Simulation summary

FeNiSe4 (C2/m) by r2SCAN+rVV10 → volume 18.7 Å3/atom
LaPdHg (P-62m) by r2SCAN → volume 23.8 Å3/atom
CoNi₄ (C2/m) by vdW-DF2 → volume 11.7 Å3/atom
ZrCoCu₂ (I4/mmm) by PBEsol → volume 13.2 Å3/atom